We ran r2SCAN+rVV10 with HSE06 band edges on V_Sr in Sr2Si2Se5 in No. 14 (crystallographic site 4e at (0.02, 0.16, 0.47), synthesis conditions most favoring the defect) (remark: further charges may be stable) and found that its formation energy with Fermi level in mid gap is 0.78 eV.